1. VSi2 (P6222), Br trapped at a vacancy of V, Br next to 4 V and 8 Si, one Si atom moved from its own site to a site of V: r2SCAN energy quantum of the softest of the three localised bromine vibrations with the host held fixed 22 meV, second-lowest of the three local vibrational mode energies of Br (host atoms fixed) 24 meV, highest Br vibrational frequency ħω in the rigid-lattice approximation 26 meV